When an Ag_Al center in w-AlN (in its lowest form at each charge) is calculated with DFT (r2SCAN) (remark: not checked against measurements), the (0/-) acceptor level above the valence band is 1.35 eV, the dε(0/-1)/dP, referenced to the VBM is 6 meV/GPa and the pressure coefficient of E_C − ε(0/-1) is 37 meV/GPa.
We ran r2SCAN with a full core hole on an O atom (neighbours Zn at 1.88 Å (which has 4 O), Zn at 1.94 Å (3 O), In at 2.11 Å (5 O), Zn at 2.41 Å (5 O); 3.21 Å from the defect) at an O vacancy (charge 0; the missing O was bonded to 1 Ga and 3 Zn; nearest metals Zn at 1.5 Å, Zn at 1.6 Å, Zn at 1.9 Å, Ga at 2.6 Å and Zn at 3.1 Å) in non-crystalline In–Ga–Zn oxide with [In]:[Ga]:[Zn] = 1:3:6 (remark: such values missed their lab check; a learned potential made the glass; includes a lasting rearrangement of the glass) and found that its O K-edge NEXAFS onset shift referenced to the same atom without the defect is -0.67 eV and its shift in the center of gravity of the O K-edge absorption relative to the same atom without the defect is -0.04 eV.
When the entrance-channel complex of the gas-phase Co(CO)2(NO) + CH3CH2I → Co(C2H5)I(CO)2(NO) oxidative addition (singlet) is calculated with ωB97M-V//ωB97X-D3(BJ) (remark: not checked against measurements; spin-contaminated), the enthalpy relative to the separated reactants at 298 K is -65.4 kJ/mol.
When the reaction hexyne → C6H9* + H* (by C-H scission; hexyne = 3-hexyne) on bare Co(0001) (0.84 nm² cell) is calculated with r2SCAN+rVV10, the transition-state Bader charge of the reacting Co atom is 0.15 e, the transition-state Bader charge of the reacting C atom is -0.05 e and the transition-state Bader charge of the reacting H atom is -0.14 e.
When the TiSi(210) surface reaction CH3CH2C* → CH3CHC* + H* (Si-terminated slab, cell edges b < c < a) is calculated with harmonic transition-state theory on optB88-vdW//rev-vdW-DF2 (remark: the same calculation in rev-vdW-DF2 missed its lab check on barriers), the log10 of the forward rate constant in s⁻¹ at 200 °C is 8.2, the log10 of the forward rate constant in s⁻¹ at 300 °C is 9.1, the log10 of the forward rate constant in s⁻¹ at 400 °C is 9.7 and the lg(k_rev/s⁻¹) at 300 °C, site-normalised, unit coverages is 10.0.
When the bcc Mo(110) / 4 atomic planes of fcc Al(111) / bcc Mo(110) junction (listed from the bottom up, strained by up to 2.8%, close-packed rows parallel) is calculated with DFT (r2SCAN) (remark: an idealized interface; a layer is distorted or partly rebuilt), the interlayer spacing at the Al/top Mo interface is 2.14 Å and the shortest Al–Mo(upper) distance is 2.63 Å.
When a Si_Zr-F_O pair in monoclinic ZrO2 (charge +1, on the O site with 3 Zr at 2.05 to 2.16 Å, atom: Si with 5 O at 1.71 to 1.83 Å, part of the defect) is calculated with HSE06 ΔSCF on r2SCAN geometries (remark: such values missed their lab check; the frozen core may make Si's shifts 10 to 20% too large), the Si 2p XPS chemical shift vs. Si on the Zr site (q = 0) is 0.40 eV.
We ran B2GP-PLYP-D3(BJ)//ωB97X-D3(BJ) on the gas-phase dissociative electron attachment e⁻ + SiFI3 → SiFI2⁻ + I (remark: not checked against measurements) and found that its thermochemical threshold at 0 K is -0.05 eV.